m-hafnium oxide, F–Sc defect pair (FO–ScHf), minimum-energy configuration at every charge state; HSE06 (remark: the supercell may bias an open shell's anisotropy; not checked against measurements); lowest principal elastic dipole moment at charge -1 and E$_F$ = E$_v$ (positive sign: defect expands the lattice) -1.1 eV; P$_2$ (principal elastic dipole components ordered P$_1$ ≤ P$_2$ ≤ P$_3$, positive = expansive), q = -1, E$_F$ = E$_{VBM}$ -0.3 eV; largest principal elastic dipole component, q = -1, Fermi level referenced to and set at the VBM (positive sign for lattice dilation) 6.8 eV
gas-phase ligand exchange Rh(EtCp)(chd) + AlH3 → RhH(chd) + AlH2(EtCp), chd: 1,3-cyclohexadiene; transition-state theory with Eckart tunneling on ωB97M-V//ωB97X-D3(BJ) (remark: not checked against measurements; in ωB97M-V at 300 °C it's limited by the products' separation, so only an upper bound); log₁₀[k$_∞$(100 °C)/(cm³ molec⁻¹ s⁻¹)] -27.6; log₁₀[k$_∞$(200 °C)/(cm³ molec⁻¹ s⁻¹)] -23.1; log₁₀[k$_∞$(300 °C)/(cm³ molec⁻¹ s⁻¹)] -20.1; log₁₀[k$_∞$(400 °C)/(cm³ molec⁻¹ s⁻¹)] -18.0
N_Si in the vicinity of the SiO$_2$/Si(001) interface, site with 4 bonded Si neighbours, 1.4 Å into Si from interface 2; HSE06 (remark: one site in one model; this method missed its lab check); defect level for the vertical transition from charge +1 to 0, measured from the silicon valence band edge 0.36 eV; ionic relaxation energy in charge state 0 after a vertical transition from charge state +1 0.19 eV; defect level for the vertical transition from charge 0 to +1, measured from the silicon valence band edge -0.08 eV; ionic relaxation energy in charge state +1 after a vertical transition from charge state 0 0.25 eV; mass-weighted distortion ΔQ (+1/0) 2.0 amu^½ Å
h-BN (P63/mmc), N on B's site next to a vacancy of B, at the measured lattice, charge +2, C2v symmetry, atom: the other of the defect's two N, with 1 N and 2 B as neighbours; PBEsol (remark: the defect's name may not fit its relaxed structure); largest wavenumber from the one-atom partial Hessian (rest of the lattice frozen) 1023 cm^-1
adsorbed SiH$_3$OCH(CH$_3$)$_2$ on Si/Ti-terminated Ti$_5$Si$_3$(0001); rev-vdW-DF2 (remark: the program warned about an electronic state); shortest O–Ti bond length between adsorbate and surface 2.08 Å; shortest Si–Ti bond length between adsorbate and surface 2.57 Å; shortest H–Ti bond length between adsorbate and surface 1.84 Å; C-C bond length of the adsorbed species 1.52 Å; d(C–O) in the adsorbate 1.47 Å; d(O–Si) in the adsorbate 1.75 Å
bare (010) β-Ga$_2$O$_3$, Cl atom (bonded to 2 Ga of the surface) of reacted MoO2Cl2 (split into ClMoO2 (on Ga and O) and Cl (on Ga)), adsorbed at an areal density of 0.73/nm²; HSE06 ΔSCF on r²SCAN+rVV10 geometries (remark: its lab check passed, but had no case like this; the surface is metastable, as it has a lower form; other products may be lower); BE(Cl 2p3/2) relative to E$_{vac}$ of the surface prior to adsorption (single-line experimental calibration) 205.33 eV
GaAs (gallium arsenide), As–Sn defect pair (AsGa–SnGa), charge 0, spin 1/2, about Cs symmetry, nucleus: As with 4 Ga at 2.44 to 2.45 Å, 5.57 Å from the atom with the most spin, mean of 2 alike; HSE06 (remark: the isotropic part lacks core polarization; in a test radical the isotropic part was over 25% off the all-electron value); principal HFCC A(⁷⁵As), smallest in magnitude 47.4 MHz; arsenic-75 hyperfine tensor eigenvalue with the middle absolute value 48.5 MHz; largest-magnitude principal value of the ⁷⁵As hyperfine tensor 60.4 MHz
interfacial N dangling bond backed by three Ga, with F added, in SiO$_2$ on the polar faces of GaN, 1.1 Å from the SiO$_2$/N-face GaN(000-1) interface (interface 2), on the GaN side; r²SCAN (remark: one site in one model; the site was built around H, so may be tight; a lower structure may be missing; the passivant doesn't stay bonded at the defect; the defect moves or rebonds away from this site; not checked against measurements); energy gained by moving F from an interstitial site 4.9 Å into GaN to the bound site, E$_F$ at the conduction-band edge of GaN 0.74 eV
normal Si-O bond in the near-interface region of the HfSiO$_4$/Si(001) stack, 0.1 Å into the Si from interface 1, the upper (001) face of Si against HfSiO4, total charge 0, reaction: Si-O + HF → Si-F + H-O; HSE06 (remark: one path at one site in one model; an end point may not be fully relaxed; more than one step, with one saddle converged; not checked against measurements); apparent reaction barrier measured from the isolated neutral site and gaseous HF 1.46 eV
gallium zinc oxide (amorphous, 5 Ga per 1 Zn), O atom (bonded to 4 Ga; 3.14 Å from the defect) at an O vacancy (charge 0; the missing O was bonded to 3 Ga; nearest metals Ga at 1.5 Å, Ga at 1.7 Å, Ga at 2.9 Å, Ga at 3.0 Å and Zn at 3.5 Å); LAK on r²SCAN geometries (remark: such values missed their lab check; a learned potential made the glass); C_Q (e²qQ/h) of ¹⁷O 2.32 MHz
N replacing O, plus added H, near the interface of an amorphous Al$_2$O$_3$ layer on amorphous InGa$_3$Zn$_2$O$_8$, in the amorphous InGa$_3$Zn$_2$O$_8$, 0.2 Å away from interface 1; TASK (remark: one site in one model; a metastable level in HSE06; the glass itself may hold the carrier; the passivant doesn't stay bonded at the defect; includes a wider rearrangement of the stack; an unsure charge correction; the same calculation in HSE06 missed its lab check); thermodynamic transition level ε(+5/+4) relative to the valence band maximum of amorphous InGa$_3$Zn$_2$O$_8$ 0.45 eV
subsurface interstitial O under the Ni/Si-terminated NiSi(010) surface, axes b < a < c, 1.7 O atoms/nm², most stable site 2.15 to 4.3 Å deep; BEEF-vdW on rescaled rev-vdW-DF2 geometries (remark: the same calculation in rev-vdW-DF2 missed its lab check on pure metals; metastable, as a structure with a displaced host atom lies lower); oxygen absorption energy from H$_2$O gas with release of H$_2$ gas (positive = endothermic) 2.34 eV; energy relative to the adsorbed state O* 3.44 eV